AgIn2SbBr6 (Fm-3m) by r2SCAN+rVV10 => conduction-band effective mass 0.29 mₑ